First-principles data

When a thin (0001)-oriented layer of AcAt3 (≈12 Å thick, At → Br substitution at the outermost At sites) is calculated with HSE06, the EA is 2.7 eV.
When the (11-20) surface plane of TiSi2C3 in P3m1, No. 156 (t_film = 6.3 Å) is calculated with LDA, the EA is 4.1 eV.
When a 2D slab of ordered ReS1.5Se0.5 in P-1, No. 2 (2 layers thick) is calculated with HSE06+D3(BJ), the EA is 4.4 eV.
When a Sn substitutional on Bi (SnBi) in a sheet of Bi2NiF8 (substituted fraction x = 1/6) is calculated with HISS (remark: not the ground state; doubtful), the EA is 4.9 eV.